r²SCAN + T-matrix and Boltzmann transport gives As on In's site in zinc-blende InP (F-43m) (charge +1, 1 unpaired electron, no free-carrier scattering, 1e20 defects/cm³) (remark: this method missed its lab check on dopants that give free carriers; the defect's scattering is probably a little low; leaves out scattering by the defect's spin or reorientation) a lattice thermal conductivity κL at 200 K of 25.7 W/m·K, a lattice thermal conductivity κL at 400 K of 15.5 W/m·K and a lattice thermal conductivity κL at 600 K of 11.2 W/m·K.

PBEsol (partly with r²SCAN force constants) + T-matrix and Boltzmann transport gives the point defect Co_Zn in wurtzite zinc oxide (neutral defect with 3 unpaired electrons, concentration 1 × 10²⁰ cm⁻³, directionally averaged) (remark: the same calculation in r2SCAN missed its lab check; leaves out scattering by the defect's spin or reorientation; the change in the bonds probably reaches beyond the atoms calculated; sensitive to a small gap between the defect's levels) a lattice thermal conductivity κL at 200 K of 76.1 W/m·K, a lattice thermal conductivity κL at 400 K of 31.2 W/m·K and a lattice thermal conductivity κL at 600 K of 18.5 W/m·K.

HSE06 (partly with r²SCAN force constants) + T-matrix and Boltzmann transport predicts that V_O in monoclinic zirconia (P2_1/c) (3-fold O site, q = +2, 1e20 cm⁻³ defects, no phonon-carrier scattering, isotropic average) (remark: the same calculation in r2SCAN missed its lab check on dopants that give free carriers; the defect's scattering is probably a little low; the host's anharmonic force constants fit less well than usual; a lower structure may have been missed; this charge state may not be the stable one) has a lattice thermal conductivity κL at 200 K of 12.9 W/m·K.

r²SCAN + T-matrix and Boltzmann transport predicts that Y on In's site in wurtzite InN (P63mc) (neutral, 1e20 defects/cm³, averaged over directions) (remark: this method missed its lab check) has a lattice thermal conductivity κL at 200 K of 132 W/m·K, a lattice thermal conductivity κL at 400 K of 64.4 W/m·K and a lattice thermal conductivity κL at 600 K of 41.4 W/m·K.